DFT results

rock-salt MgO, Ge incorporated on the Mg sublattice, 1×10²⁰ cm⁻³ of defects in the +2 charge state, neglecting phonon-carrier scattering by PBEsol (partly with r2SCAN force constants) + T-matrix and Boltzmann transport (remark: the same calculation in r2SCAN missed its lab check on dopants that give free carriers; the defect's scattering is probably a little low) → lattice thermal conductivity reduction at 300 K 22 %, defect contribution to the thermal resistivity at 300 K 5.3 m K/kW
amorphous Ga-Zn oxide (Ga:Zn = 1:5), H atom (neighbours Zn at 1.56 Å (which has 3 O), Zn at 1.74 Å (3 O); nearest O at 2.72 and 2.85 Å) at an O vacancy holding one H (charge -1; as H on metal; the missing O was bonded to 4 Zn; nearest metals Zn at 1.7 Å, Zn at 2.1 Å, Zn at 2.2 Å, Zn at 2.7 Å and Ga at 3.1 Å) by r²SCAN (remark: such values missed their lab check, which had only other elements; a learned potential made the glass; it may ionize in a larger cell; metals trap two of the electrons, and in HSE06 such forms are almost never as stable as charge +1) → ²H quadrupole coupling C_Q (eQV_zz/h) 0.071 MHz, electric field gradient asymmetry parameter 0.40
Rh3In2S2 (space group R-3m) by r²SCAN → unit-cell parameter a referred to hexagonal axes 5.635 Å, lattice parameter c (hexagonal setting) 13.611 Å
a-In–Ga–Zn–O with cation ratio In:Ga:Zn = 3:1:2, O atom (bonded to 3 In; 2.55 Å from the defect) at an O vacancy (charge +2; the missing O was bonded to 3 In; nearest metals In at 2.1 Å, In at 2.2 Å, In at 2.6 Å, In at 2.7 Å and Zn at 3.6 Å) by HSE06 on r2SCAN geometries (remark: such values missed their lab check; a learned potential made the glass) → C_Q(¹⁷O) 6.31 MHz